DFT results

WC run on tetragonal Mg2Zn3Se5 (I-4m2), (100) slab, slab thickness = 4.1 Å (remark: doubtful: it includes the strain energy of another functional's geometry) finished: surface formation energy = 0.44 J/m2
MACE-MPA-0 (machine-learned potential) run on monoclinic Sc8FeCu2 (C2/m), (110) slab, slab thickness = 4.5 Å finished: surface formation energy = 1.12 J/m2